Computed values

We ran r2SCAN+rVV10 on Ag3Br6Gd (space group #5) and found that its effective density of states at the valence band edge at room temperature is 1.3e+20 cm⁻³, its energy separation to the next valence band of the same spin is 0.09 eV and its E_VBM − E_VBM(opposite spin) is 0.01 eV.